Computed values

[rev-vdW-DF2] TiCrIr₆ (P6̄m2): density of states within about 0.2 eV of the Fermi level = 0.539 states/eV per atom